According to DFT-HSE06, Re_{Mg} in β-NaFeO2-type magnesium silicon nitride (12.5% Re-doped) (remark: doubtful: differences from other cells or methods may come from unequal k-meshes, smearings or other settings) has a highest spin moment of any atom of 0.469 μB.
At the DFT-PBEsol level, Ti4SnC2P in P-6m2 shows a lowest optical phonon frequency at Γ (imaginary shown as negative) of 86.78 cm⁻¹.
At the DFT-HSE06 level, Hg_{Ga} in intermetallic TaPd9Ga2 in P4/mmm, tetragonal (substitution level 1/8) (remark: doubtful: it includes the strain energy of another functional's geometry) shows a substitution energy of 1.4 eV.
At the DFT-r2SCAN level, a (11-20)-oriented surface of potassium rhodium selenide KRhSe2 in R-3m, rhombohedral (7.7 Å thick film) shows an electron affinity (EA) of 3.3 eV.